Simulation summary

Task: estimate the DFT (r2SCAN) result for monoclinic BeZnHg₃Te₅ (space group Pm, no. 6) (-1% biaxial strain parallel to (001)).
Answer: E_strained − E_unstrained 1.623 meV per atom and average in-plane normal stress (+ tensile, − compressive) -0.804 GPa